formula; system; functional; Ge-O distance (bond to the leaving group) [Å]; magnitude of the imaginary frequency [cm-1]
the second transition state in the aqueous cleavage of the Ge-O bond of GeH2(SiH3)-OH (a cluster model of SiGe) by OH⁻; "3 further explicit waters, etchant at 1 mol/L, associative path; at this point: Ge-O breaks and H transfer"; B3LYP-D4/C-PCM; 2.422; 769